Computed values

CH4/Al3Ta(110) (Al termination, CH3 precoverage 8.6 nm⁻²), 1.4 nm² surface supercell by rev-vdW-DF2 (remark: the layer has a lower arrangement that the search missed) → C-H bond length within the adsorbate 1.10 Å